Computed values

RPBE//rev-vdW-DF2 gives CH3CH(CH3)CH2C(CH3)CH3* dissociation to CH3CH(CH3)CHC(CH3)CH3* + H* at the (10-11) surface of ruthenium (remark: not checked against measurements) a reaction energy (each species adsorbed separately) of -0.41 eV.